{"formula": "BaCa2Te3 (barium calcium telluride)", "sg": "P-3m1", "xc": "r2SCAN+SOC", "thermopower of the undoped material at 900 K assuming DOS-proportional scattering [uV/K]": -26}
{"formula": "CrSnIrO6 (chromium tin iridium oxide)", "sg": "P42nm", "case": "Ir-193 Moessbauer spectrometry", "xc": "r2SCAN", "ΔEQ(Ir) [mm/s]": 3.47, "principal component of the electric field gradient at the iridium site [×10²¹ V/m²]": 22.1, "EFG asymmetry parameter η at the Ir site": 0.32}
{"formula": "Ca2La2N3 (calcium lanthanum nitride)", "sg": "C2/m", "xc": "r2SCAN", "volume per atom [Å³/atom]": 20.2}
{"formula": "intermetallic TaFeNiRh", "sg": "Pmmm", "xc": "r2SCAN+SOC", "anisotropy constant K [MJ/m³]": 1.48, "magnetocrystalline energy [meV per magnetic atom]": 0.49, "magnetic anisotropy field HK [T]": 9.0, "magnetic hardness parameter κ": 3.29, "theoretical (BH)_max [kJ/m³]": 34}
{"formula": "intermetallic WIr2Zn", "sg": "P4/mmm", "case": "Ir-193 Moessbauer spectrometry", "xc": "r2SCAN", "ΔEQ(Ir) [mm/s]": 2.33, "principal component of the electric field gradient at the iridium site [×10²¹ V/m²]": 15.1, "EFG asymmetry parameter η at the Ir site": 0.00}
{"formula": "Sr3Ca2P3 (strontium calcium phosphide)", "sg": "P63/mcm", "xc": "r2SCAN+rVV10", "ΔHf [eV per atom]": -1.22}
{"formula": "SrMg5Sb4 (strontium magnesium antimonide)", "sg": "P-3m1", "xc": "r2SCAN+SOC", "remark": "The undoped crystal's own electrons and holes change the coefficient by 10 μV/K or more up to 10¹⁸ per cm³ at 600 K and up to 10¹⁹ at 900 K, and the second set's often at heavier doping and lower temperature too. Those values hang on the gap, and on giving electrons and holes the same relaxation time. r2SCAN usually makes a gap too narrow. HSE06 gives these bands a gap of 0.71 eV", "σaa/τ at zero doping and T = 300 K [×10¹⁸ per Ω m s]": 5.9e-06, "intrinsic c-axis conductivity normalised by the relaxation time τ at 300 K [×10¹⁸ per Ω m s]": 8e-06}
{"formula": "TaN(100)/BiOI monolayer junction", "xc": "r2SCAN+rVV10 with HSE06 band edges", "remark": "this method failed a lab check: a barrier's change between two contacts, against spectra", "barrier height ΦBn [eV]": -0.893}
{"formula": "hexagonal antiperovskite Ba3SbN", "sg": "P63/mmc", "case": "O on N's site", "xc": "r2SCAN+rVV10 with HSE06 band edges", "remark": "further charges may be stable", "E(+1/0) - E_VBM [eV]": 1.43, "E_CBM - E(+1/0) [eV]": 0.01}
{"formula": "CuGeIrS4", "sg": "Imma", "case": "hole-type charge carriers", "xc": "HSE06+SOC", "Seebeck coefficient S at T = 600 K and doping concentration 1e+18 cm⁻³ [uV/K]": 685, "Seebeck coefficient S at T = 600 K and doping concentration 1e+19 cm⁻³ [uV/K]": 487, "Seebeck coefficient S at T = 600 K and doping concentration 1e+20 cm⁻³ [uV/K]": 294, "Seebeck coefficient S at T = 600 K and doping concentration 1e+21 cm⁻³ [uV/K]": 129}
{"formula": "RhSi(100) deposited on In2O3(100)", "xc": "r2SCAN+rVV10", "interfacial dipole shift [eV]": -0.77}
{"formula": "MgGa4O7 (magnesium gallium oxide)", "sg": "C2/c", "case": "native gallium interstitial", "xc": "DD-RSH-CAM", "E(+3/+1) - E_VBM [eV]": 4.93, "E_CBM - E(+3/+1) [eV]": 1.56}
{"formula": "YAlB4", "sg": "Pbam", "xc": "r2SCAN", "T_vis of a 10 nm film [%]": 36}
{"formula": "C18H12F4MnN2O6", "sg": "P-1", "xc": "r2SCAN+SOC", "anisotropy constant K [MJ/m³]": 0.0043, "magnetocrystalline energy [meV per magnetic atom]": 0.011}
{"formula": "La2Rh3IrSb4 (lanthanum rhodium iridium antimonide)", "sg": "P-4m2", "xc": "r2SCAN", "Ir quadrupolar coupling constant CQ (absolute value) [MHz]": 311, "highest Ir NQR frequency [MHz]": 155}
{"formula": "MnSn2S4 (manganese tin sulfide)", "sg": "Imma", "xc": "r2SCAN+SOC", "orbital moment μL of Mn for spins parallel to the c axis [Bohr magnetons]": 0.005, "orbital magnetic moment of manganese with spins along the b axis [Bohr magnetons]": 0.006}
{"formula": "intermetallic CaAu2Zn2In", "sg": "P-3m1", "xc": "r2SCAN", "principal component of the electric field gradient at the gold site [×10²¹ V/m²]": 19.0, "EFG asymmetry parameter η at the Au site": 0.00}
{"formula": "intermetallic Fe2Pd6Pt", "sg": "P21/c", "xc": "r2SCAN", "principal component of the electric field gradient at the platinum site [×10²¹ V/m²]": -5.51, "EFG asymmetry parameter η at the Pt site": 0.25}
{"formula": "MoW3Se6S2", "sg": "P3m1", "case": "hole-type charge carriers", "xc": "HSE06+SOC", "highest power factor normalised by the relaxation time at 300 K [×10¹⁰ W/(m K² s)]": 4.9, "highest power factor normalised by the relaxation time at 600 K [×10¹⁰ W/(m K² s)]": 11, "highest power factor normalised by the relaxation time at 900 K [×10¹⁰ W/(m K² s)]": 20}
{"formula": "Hf2ON2", "sg": "P1", "case": "oxygen-on-nitrogen antisite, Wyckoff site 1a, (x, y, z) = (0.98, 0.2, 0.92), atomic chemical potentials minimizing the defect formation energy", "xc": "r2SCAN with HSE06 band edges", "remark": "further charges may be stable", "formation energy at the VBM for charge state +1 [eV]": -2.01}
{"formula": "Ca2AuSb (calcium gold antimonide)", "sg": "Fm-3m", "case": "hydrogen interstitial", "xc": "HSE06", "E(+1/−1) - E_VBM [eV]": 0.16, "E_CBM - E(+1/−1) [eV]": 0.20}
{"formula": "K2NiF4-type Ca2GeO4", "sg": "I4/mmm", "case": "native calcium interstitial, in the growth regime where the defect forms most readily", "xc": "r2SCAN with HSE06 band edges", "remark": "further charges may be stable", "formation energy at the VBM for charge state +2 [eV]": -1.17}
{"formula": "intermetallic Lu3Pt", "sg": "Pnma", "xc": "r2SCAN", "principal component of the electric field gradient at the platinum site [×10²¹ V/m²]": 24.4, "EFG asymmetry parameter η at the Pt site": 0.46}
{"formula": "Sr5Ge2As", "sg": "I4/mcm", "xc": "r2SCAN", "4s orbital population per Ge atom (occupied states)": 1.7, "barycentre of the filled part of the Ge 4s band referenced to the valence band edge Ev [eV]": -7.73, "4p orbital population per Ge atom (occupied states)": 4.0, "barycentre of the filled part of the Ge 4p band referenced to the valence band edge Ev [eV]": -1.46, "4s orbital population per As atom (occupied states)": 1.8, "barycentre of the filled part of the As 4s band referenced to the valence band edge Ev [eV]": -10.14}